* Al/Sc-terminated Al3Sc(111) with adsorbed Sc(C2H5)Cl2: rev-vdW-DF2 shortest bond from adsorbate Sc to surface Al 2.81 Å, shortest bond from adsorbate Sc to surface Sc 3.55 Å, shortest bond from adsorbate C to surface Sc 2.58 Å, shortest bond from adsorbate H to surface Sc 2.24 Å, shortest bond from adsorbate Cl to surface Sc 2.57 Å, longest Sc-C bond length within the adsorbate 2.71 Å